At the HISS level, an O vacancy near the interface of Al2O3 on GaN(0001) (1.1 Å into the amorphous Al2O3 from interface 2, the N face, (000-1), of GaN against Al2O3, at a site bonded to 3 Al, Fermi level at the VBM of GaN, against O2 molecules) (remark: one site in one model; the defect moves or rebonds away from this site; not converged with the cell's size; not checked against measurements) shows a formation energy for a defect charge of -2 of 15.17 eV. At the rev-vdW-DF2 level, Al(N(CH3)2) adsorbed on Al-terminated θ-CuAl2(001) precovered with 13.7 O per nm² (1.46 nm² cell) (remark: this method missed its lab check on clean surfaces; the surface itself rearranges; the layer rearranges into a lower form than its reference; may include a further rebuilding of the surface) shows an energy of formation from Al(s), CH4(g), NH3(g) and H2(g) of 0.27 eV and an adsorption energy difference from the bare surface (positive if weaker) of -0.68 eV. According to r2SCAN+rVV10//rev-vdW-DF2, CH2C adsorbed on the Ru(10-11) surface (remark: the same calculation in rev-vdW-DF2 missed its lab check) has a formation energy ΔEf with respect to gaseous CH4 and H2 of 1.26 eV. At the r2SCAN+rVV10//rev-vdW-DF2 level, CCHCHCHC adsorbed on Al/Ni-terminated NiAl(110) (remark: the same calculation in rev-vdW-DF2 missed its lab check) shows a formation energy ΔEf with respect to gaseous CH4 and H2 of 6.93 eV.